Simulation summary

Compound; Space group; Case; Method; Density of electronic states g(E) within roughly 0.4 eV on either side of the Fermi level [states/eV per atom]
tetragonal PdBe12; No. 139; neutral hydrogen interstitial defect, 52-atom cell; vdW-DF-cx; 0.154